Simulation summary

a mean-field microkinetic model on RPBE//rev-vdW-DF2 (worse than guessing on published processes) run on thermal ALD of RuAl on Al-terminated RuAl(100) from Ru(Me-amd)2(CO)2, then Al(N(CH3)2)3, then H2, doses: 10 Pa for 2 s then 100 Pa for 10 s then 100 Pa for 10 s, with 5 s purges, Me-amd: N,N'-dimethylacetamidinate (remark: this model missed its lab check; depends on steps whose barriers are unknown; growth from the precursor alone may be false; the precursor already loosens a ligand as it lands; the model has no sink for the precursor's carbon, so any that stays limits growth; the cycles deposit an excess of the co-reactant's metal; the co-reactant alone keeps depositing its own metal) finished: net GPC (Al, 300 °C) = 11 atoms/nm², net GPC (Ru, 300 °C) = 0.00 atoms/nm², net GPC (Al, 400 °C) = 39 atoms/nm², net GPC (Ru, 400 °C) = 0.00 atoms/nm²